Computed values

| Formula | Space group | Functional | Result |
|---|---|---|---|
| cubic Y8N7 | Fm-3m | r2SCAN | phonon-limited resistivity at 300 K along the most conductive direction (r2SCAN) 27.77 μΩ-cm; maximum-to-minimum directional resistivity ratio from the r²SCAN functional 1.00; phonon-limited electrical resistivity at 77 K from the Ziman formula 1.55 μΩ-cm; phonon-limited temperature coefficient of resistivity α (r2SCAN, 300 K) 0.462 % per K; r2SCAN Drude scattering time τ at 300 K 21.2 fs; plasma energy ħω_p (r2SCAN) 2.88 eV |
| cubic LuMgZn2 | Fm-3m | r2SCAN | phonon-limited resistivity at 300 K along the most conductive direction (r2SCAN) 8.73 μΩ-cm; maximum-to-minimum directional resistivity ratio from the r²SCAN functional 1.00; phonon-limited resistivity at 77 K from the Ziman formula (r2SCAN) 1.60 μΩ-cm; phonon-limited temperature coefficient of resistivity α (r2SCAN, 300 K) 0.353 % per K; Drude relaxation time at 300 K 15.1 fs; plasma energy ħω_p (r2SCAN) 6.10 eV |
| ZrNb3O | P4/nmm | r2SCAN | phonon-limited resistivity at 300 K along the most conductive direction (r2SCAN) 21.57 μΩ-cm; maximum-to-minimum directional resistivity ratio from the r²SCAN functional 16.16; phonon-limited resistivity at 77 K from the Ziman formula (r2SCAN) 4.79 μΩ-cm; phonon-limited temperature coefficient of resistivity α (r2SCAN, 300 K) 0.365 % per K; r2SCAN Drude scattering time τ at 300 K 4.7 fs; plasma energy ħω_p (r2SCAN) 5.76 eV |
| CaNi2CuZn2 | Cmmm | r2SCAN | phonon-limited resistivity at 300 K along the most conductive direction (r2SCAN) 5.83 μΩ-cm; maximum-to-minimum directional resistivity ratio from the r²SCAN functional 3.53; phonon-limited resistivity at 77 K from the Ziman formula (r2SCAN) 1.88 μΩ-cm; phonon-limited temperature coefficient of resistivity α (r2SCAN, 300 K) 0.357 % per K; r2SCAN Drude scattering time τ at 300 K 20.0 fs; plasma energy ħω_p (r2SCAN) 4.71 eV |